Computed values

GaInZnO4 (R3m, rhombohedral), substitutional lanthanum on the zinc site (LaZn), ordered model, charge +1, no free-carrier scattering, 1e20 defects/cm³, 300 K, relaxation-time approximation by HSE06 (partly with r²SCAN force constants) + T-matrix and Boltzmann transport (remark: the same calculation in r2SCAN missed its lab check on dopants that give free carriers; the defect's scattering is probably a little low; the real, disordered material conducts heat much less well) → phonon frequency (below which 50% of the heat is carried) 1.3 THz, phonon mean free path (below which 50% of the heat is carried) 82 nm
3C-SiC, substitutional platinum on the carbon site (PtC), charge +1, 1 unpaired electron, no free-carrier scattering, 1e20 defects/cm³, 300 K, relaxation-time approximation by PBEsol (partly with r²SCAN force constants) + T-matrix and Boltzmann transport (remark: the same calculation in r2SCAN missed its lab check on dopants that give free carriers; the defect's scattering is probably a little low; leaves out scattering by the defect's spin or reorientation; from a small supercell, whose images affect the defect strongly; rough, as it relaxed to another structure than r2SCAN's; that move may be an artifact of one k-point; rough, as its distortion may be an artifact of one k-point) → phonon frequency (below which 50% of the heat is carried) 5.8 THz, phonon mean free path (below which 50% of the heat is carried) 120 nm
bixbyite In2O3 (Ia-3), vacancy on O's site, neutral, 1e20 defects/cm³, 300 K, relaxation-time approximation by PBEsol (partly with r²SCAN force constants) + T-matrix and Boltzmann transport (remark: the same calculation in r2SCAN missed its lab check; a lower structure may have been missed; this charge state may not be the stable one) → phonon frequency (below which 50% of the heat is carried) 1.2 THz, phonon mean free path (below which 50% of the heat is carried) 100 nm
zinc-blende InP, substitutional germanium on the phosphorus site (GeP), charge -1, no free-carrier scattering, 1e20 defects/cm³, 300 K, relaxation-time approximation by PBEsol (partly with r²SCAN force constants) + T-matrix and Boltzmann transport (remark: the same calculation in r2SCAN missed its lab check on dopants that give free carriers; the defect's scattering is probably a little low) → phonon frequency (below which 50% of the heat is carried) 1.2 THz, phonon mean free path (below which 50% of the heat is carried) 390 nm
zinc-blende BP (F-43m), interstitial C, charge +1, 1 unpaired electron, no free-carrier scattering, 1e20 defects/cm³, 300 K, relaxation-time approximation by PBEsol (partly with r²SCAN force constants) + T-matrix and Boltzmann transport (remark: the same calculation in r2SCAN missed its lab check on dopants that give free carriers; leaves out scattering by the defect's spin or reorientation; from a small supercell, whose images affect the defect strongly) → phonon frequency (below which 50% of the heat is carried) 3.0 THz, phonon mean free path (below which 50% of the heat is carried) 790 nm
periclase (MgO), substitutional iron on the magnesium site (FeMg), charge +1, 5 unpaired electrons, no free-carrier scattering, 1e20 defects/cm³, 300 K, relaxation-time approximation by r²SCAN + T-matrix and Boltzmann transport (remark: this method missed its lab check on dopants that give free carriers; the defect's scattering is probably a little low; leaves out scattering by the defect's spin or reorientation) → phonon frequency (below which 50% of the heat is carried) 6.2 THz, phonon mean free path (below which 50% of the heat is carried) 31 nm
corundum-type Ga2O3, vacancy on Ga's site, charge -3, no free-carrier scattering, 1e20 defects/cm³, 300 K, relaxation-time approximation by HSE06 (partly with r²SCAN force constants) + T-matrix and Boltzmann transport (remark: the same calculation in r2SCAN missed its lab check on dopants that give free carriers; the defect's scattering is probably a little low; the change in the bonds probably reaches beyond the atoms calculated; a lower structure may have been missed; this charge state may not be the stable one) → phonon frequency (below which 50% of the heat is carried) 2.3 THz, phonon mean free path (below which 50% of the heat is carried) 55 nm
α-Al2O3 (R-3c), Cr on Al's site, neutral, 3 unpaired electrons, 1e20 defects/cm³, 300 K, relaxation-time approximation by HSE06 (partly with r²SCAN force constants) + T-matrix and Boltzmann transport (remark: the same calculation in r2SCAN missed its lab check; leaves out scattering by the defect's spin or reorientation) → phonon frequency (below which 50% of the heat is carried) 4.7 THz, phonon mean free path (below which 50% of the heat is carried) 50 nm